Within r2SCAN+rVV10, a cluster of 3 Mg atoms on the bare monoclinic HfO2(-111) surface (lowest total energy among the structures sampled, no cluster-surface reaction) (remark: this method missed its lab check; rests on an intact structure that is metastable against reacting with the surface) is found to have an Eb = [n E_adatom/slab − E_cluster/slab − (n − 1) E_slab]/n of 0.27 eV and an E_(N−1) + E1 − EN (adsorbed clusters and isolated adatom) of 0.66 eV.

An O atom (bonded to 1 Ga and 3 Zn; 2.85 Å from the defect) at an O vacancy with one H 3.4 Å away (charge -1; as H on metal; the missing O was bonded to 1 Ga and 2 Zn; the metals nearest to the vacant site are Zn at 1.6 Å, Zn at 1.7 Å, Zn at 2.1 Å, Zn at 2.2 Å and Zn at 3.3 Å) in a-In–Ga–Zn–O with cation ratio In:Ga:Zn = 1:1:4 was studied in r²SCAN (remark: such values missed their lab check; a learned potential made the glass; it may ionize in a larger cell; metals trap two of the electrons, and in HSE06 such forms are almost never as stable as charge +1; includes a lasting rearrangement of the glass), where its oxygen-17 quadrupolar coupling C_Q equals 2.39 MHz and its quadrupolar asymmetry parameter ηQ equals 0.67.

One S atom captured by the Mo monovacancy in MoN (Pnma) was studied in RPBE on rescaled r2SCAN geometries (remark: not checked against measurements; the small cell strains the interstitial, raising its energy), where its log₁₀ cv for 50% S trapping at 100 °C (cv in vacancies per host atom) equals -17.3, its log₁₀ cv for 50% S trapping at 400 °C (cv in vacancies per host atom) equals -9.8 and its log₁₀ cv for 50% S trapping at 800 °C (cv in vacancies per host atom) equals -6.2.

Interstitial H next to interstitial N in wurtzite GaN (P63mc) (net spin 1 μB at charge +1 and 0 μB at charge 0) was studied in DD-r2SCAN (remark: such values missed their lab check), where its emission bandwidth at 0 K for electron capture by a center of charge +1 equals 0.42 eV and its 0 K emission peak width (FWHM) for capture of a VBM hole by the 0 charge state equals 0.51 eV.